DFT results

We ran DFT (PBEsol) on a (10-10) film of MgRh2 (about 13 Å thick, with In for the outermost Mg) and found that its average nearest-neighbor distance is 2.637 angstrom, its z$_{max}$ − z$_{min}$ of the atomic positions is 11.88 angstrom and its substituent–host NN distance in the slab is 2.899 angstrom.

When a (10$\bar{1}$0)-oriented surface of Mn$_{2}$Ge (manganese germanide) [P6$_{3}$/mmc] (film thickness 3.6 Å) is calculated with DFT (PBEsol), the average nearest-neighbor distance is 2.460 angstrom, the film thickness (nucleus to nucleus) is 2.476 angstrom and the minimum atomic pair distance r$_{min}$ is 2.446 angstrom.

When the Pb$_{3}$CdS$_{2}$Se$_{2}$(10$\bar{1}$0) surface [R$\bar{3}$m] (film thickness 6.0 Å) is calculated with hybrid DFT (HSE06), the average nearest-neighbor distance is 2.665 angstrom, the film thickness (nucleus to nucleus) is 7.079 angstrom and the minimum atomic pair distance r$_{min}$ is 2.401 angstrom.

We ran DFT (r2SCAN) on the intermetallic Ba$_{2}$Bi(100) surface [I4/mmm] (film thickness 7.8 Å) and found that its average nearest-neighbor distance is 3.585 angstrom, its film thickness (nucleus to nucleus) is 6.800 angstrom and its minimum atomic pair distance r$_{min}$ is 3.398 angstrom.

When the intermetallic LaNiRhSn$_{2}$(100) surface [P4/nmm] (film thickness 8.8 Å) is calculated with DFT (r2SCAN), the average nearest-neighbor distance is 2.662 angstrom, the film thickness (nucleus to nucleus) is 7.171 angstrom and the minimum atomic pair distance r$_{min}$ is 2.493 angstrom.

We ran DFT (r2SCAN) on a (101)-oriented surface of La$_{3}$Ti$_{2}$N$_{6}$ (lanthanum titanium nitride) [I4/mmm] (film thickness 7.7 Å) and found that its average nearest-neighbor distance is 2.091 angstrom, its film thickness (nucleus to nucleus) is 7.221 angstrom and its minimum atomic pair distance r$_{min}$ is 1.892 angstrom.

When the (010) surface of MgNi5P2 [Immm] (6.4 Å film) is calculated with DFT (r2SCAN), the average nearest-neighbor distance is 2.215 angstrom, the film thickness (nucleus to nucleus) is 5.237 angstrom and the minimum atomic pair distance r$_{min}$ is 2.128 angstrom.

We ran hybrid DFT (HSE06) on the Sc$_{4}$S$_{5}$Se(010) surface [C2/m] (film thickness 3.7 Å) and found that its average nearest-neighbor distance is 2.382 angstrom, its film thickness (nucleus to nucleus) is 2.815 angstrom and its minimum atomic pair distance r$_{min}$ is 2.334 angstrom.